Calculations on bismuth on the sulfur site in SrCuSF (space group P4/nmm) (1-in-8 replacement) with HLE16 yield a maximum local spin moment of 0.298 μB.

Calculations on CrAlF₆ (space group R-3) with N12 yield a maximum local spin moment of 2.760 μB.

Calculations on a neutral aluminum vacancy (next to 4 Al, 6 Co and 4 Cu) in Co₃CuAl₂ (space group P4mm) (24-atom supercell) with HSE yield a maximum local spin moment of 1.961 μB.

Calculations on iridium on the copper site in 2H-YCuO₂ (x_Ir = 12.5%) with r²SCAN (remark: doubtful: differences from other cells or methods may come from unequal k-meshes, smearings or other settings) yield a maximum local spin moment of 1.126 μB.

Calculations on the (100) surface of CoNi3 (space group Imm2) (3.7 Å film) with LDA yield a maximum local spin moment of 1.944 μB.

Calculations on Cu₄Co₂SiGeO₁₀ (space group Cm) with HSE (remark: doubtful) yield a maximum local spin moment of 2.710 μB.

With GGA-PBEsol, we obtain for RbCrCl₃ (space group C2/c) (remark: not the ground state) a maximum local spin moment of 3.467 μB.

With mBEEF, we obtain for a neutral germanium vacancy in a sheet of AlGeTe₃ (40-atom supercell) a maximum local spin moment of 0.123 μB.

Calculations on RaMnTeO₆ (space group P312) with GGA-PBEsol yield a maximum local spin moment of 2.495 μB.

Calculations on silver on the copper site in Fr₂CuF₆ (space group Fm-3m) (1-in-4 replacement) with r²SCAN yield a maximum local spin moment of 0.668 μB.

With GGA-PBEsol, we obtain for a neutral lithium vacancy in LiVF₆ (space group C2/m) (32-atom supercell) a maximum local spin moment of 0.075 μB.

Calculations on the (001) surface of RbFeS₂ (space group C2/c) (t_film = 9.5 Å) with GGA-PBEsol yield a maximum local spin moment of 1.997 μB.

Calculations on Na₂SrCoO₄ (space group I-4) with HISS yield a maximum local spin moment of 2.337 μB.

With r²SCAN+rVV10, we obtain for the (11-20) surface of LaNiO₆I (space group P312) (t_film = 5.2 Å) a maximum local spin moment of 0.911 μB.

Calculations on the (100) surface of Zn₂VO₄ (space group C2/m) (t_film = 10.2 Å) with r²SCAN yield a maximum local spin moment of 0.873 μB.

With r²SCAN, we obtain for Y₂VO₅ (space group C2/c) a maximum local spin moment of 0.754 μB.

Calculations on silicon on the oxygen site in rock-salt BaO (1-in-27 replacement) with r²SCAN (remark: doubtful) yield a maximum local spin moment of 1.075 μB.

Calculations on a neutral nickel vacancy in Pd₃NiS₄ (space group P4₂/m) (32-atom supercell) with M11 yield a maximum local spin moment of 0.000 μB.

With r²SCAN, we obtain for a neutral tantalum vacancy in K₃Ta₂FeO₉ (space group P-3m1) (30-atom supercell) a maximum local spin moment of 2.238 μB.

Calculations on HfTi₃Cr₃N₇ (space group I4mm) with HSEsol (remark: not the ground state) yield a maximum local spin moment of 2.597 μB.

With GGA-PBEsol, we obtain for BaMg2MnSe4 (space group P21/m) a maximum local spin moment of 3.997 μB.

Calculations on tungsten on the aluminum site (4-fold site) in theta-Al₂O₃ (1-in-12 replacement) with HSE (remark: doubtful: two programs disagree under PBEsol) yield a maximum local spin moment of 1.525 μB.

With PBEsol+SOC, we obtain for PuCl₃ (space group P6₃/m) a maximum local spin moment of 4.644 μB and a largest orbital moment magnitude on any atom of 3.409 μB.

Calculations on Na substituting for Ba in rhombohedral BaTiO3 (space group R3m) (1 in 9) with r²SCAN yield a maximum local spin moment of 0.046 μB.